Simulation summary

r²SCAN predicts that trigonal Sr3Au4In2Ga2 (P-3m1) has an optical absorption per unit volume of a small spherical particle in water between 400 and 700 nm of 25 μm²/μm³ and an optical absorption per unit volume of a small spherical particle in water between 700 and 1350 nm of 6.8 μm²/μm³. r²SCAN gives tetragonal MgHf (P4/nmm) an optical absorption per unit volume of a small spherical particle in water between 400 and 700 nm of 12 μm²/μm³ and an optical absorption per unit volume of a small spherical particle in water between 700 and 1350 nm of 3.7 μm²/μm³. r²SCAN gives hexagonal Zr6RhAl2 (P-62m) an optical absorption per unit volume of a small spherical particle in water between 400 and 700 nm of 14 μm²/μm³ and an optical absorption per unit volume of a small spherical particle in water between 700 and 1350 nm of 5.3 μm²/μm³. r²SCAN gives rhombohedral ScPtAl4Ge2 (R-3m) an optical absorption per unit volume of a small spherical particle in water between 400 and 700 nm of 13 μm²/μm³ and an optical absorption per unit volume of a small spherical particle in water between 700 and 1350 nm of 4.8 μm²/μm³. r²SCAN predicts that Y3Rh7Pd2 (R-3m) has an optical absorption per unit volume of a small spherical particle in water between 400 and 700 nm of 13 μm²/μm³ and an optical absorption per unit volume of a small spherical particle in water between 700 and 1350 nm of 3.4 μm²/μm³. r²SCAN gives Eu3Ga8 (Immm) an optical absorption per unit volume of a small spherical particle in water between 400 and 700 nm of 14 μm²/μm³ and an optical absorption per unit volume of a small spherical particle in water between 700 and 1350 nm of 6.0 μm²/μm³. r²SCAN gives BaLaAu2 (P4/mmm) an optical absorption per unit volume of a small spherical particle in water between 400 and 700 nm of 33 μm²/μm³ and an optical absorption per unit volume of a small spherical particle in water between 700 and 1350 nm of 8.6 μm²/μm³. r²SCAN gives tetragonal Sc2CuAu (P4/mmm) an optical absorption per unit volume of a small spherical particle in water between 400 and 700 nm of 26 μm²/μm³ and an optical absorption per unit volume of a small spherical particle in water between 700 and 1350 nm of 9.2 μm²/μm³. r²SCAN gives hexagonal Ti2CoGa3 (P6_3/mmc) an optical absorption per unit volume of a small spherical particle in water between 400 and 700 nm of 13 μm²/μm³ and an optical absorption per unit volume of a small spherical particle in water between 700 and 1350 nm of 4.7 μm²/μm³. r²SCAN gives YMg3Cu (I4mm) an optical absorption per unit volume of a small spherical particle in water between 400 and 700 nm of 18 μm²/μm³ and an optical absorption per unit volume of a small spherical particle in water between 700 and 1350 nm of 5.8 μm²/μm³. r²SCAN gives tetragonal BaLaRh2N2 (P-4m2) an optical absorption per unit volume of a small spherical particle in water between 400 and 700 nm of 25 μm²/μm³ and an optical absorption per unit volume of a small spherical particle in water between 700 and 1350 nm of 7.9 μm²/μm³. r²SCAN predicts that Sr3AuIn (C2/m) has an optical absorption per unit volume of a small spherical particle in water between 400 and 700 nm of 41 μm²/μm³ and an optical absorption per unit volume of a small spherical particle in water between 700 and 1350 nm of 7.0 μm²/μm³. r²SCAN predicts that NbCuSn (Pnma) has an optical absorption per unit volume of a small spherical particle in water between 400 and 700 nm of 13 μm²/μm³ and an optical absorption per unit volume of a small spherical particle in water between 700 and 1350 nm of 4.7 μm²/μm³. r²SCAN gives orthorhombic Y3Zn9Sn2 (Immm) an optical absorption per unit volume of a small spherical particle in water between 400 and 700 nm of 14 μm²/μm³ and an optical absorption per unit volume of a small spherical particle in water between 700 and 1350 nm of 4.4 μm²/μm³. r²SCAN predicts that orthorhombic Y3Cu2Ga3 (Cmcm) has an optical absorption per unit volume of a small spherical particle in water between 400 and 700 nm of 22 μm²/μm³ and an optical absorption per unit volume of a small spherical particle in water between 700 and 1350 nm of 6.0 μm²/μm³. r²SCAN gives Mg6AgIn (P-6m2) an optical absorption per unit volume of a small spherical particle in water between 400 and 700 nm of 7.0 μm²/μm³ and an optical absorption per unit volume of a small spherical particle in water between 700 and 1350 nm of 2.0 μm²/μm³.